First-principles data

Formula; Space group; Theory; Remark; Result
HfSi4C5; P3m1; GFN1-xTB (tight binding); doubtful; harmonic average of the effective mass of holes over crystal directions 1.977 m0
TiSnPt2S7Te; Cm; r2SCAN+D3(BJ); -; "harmonic average of the effective mass of holes over crystal directions 0.619 m0; ΔH_mix relative to Sn2Pt2S7Te (Cm) and Ti2Pt2S7Te (Cm) 17.58 meV atom⁻¹"
NaLiAgSb; F-43m; TASK; -; harmonic average of the effective mass of holes over crystal directions 0.155 m0
Sn2HfSiO6; R3; rVV10; -; "harmonic average of the effective mass of holes over crystal directions 0.516 m0; G_VRH 27.89 GPa; isotropic Young's modulus in the Voigt–Reuss–Hill (VRH) scheme 69.67 GPa; C11 181.8 GPa; C12 68.04 GPa"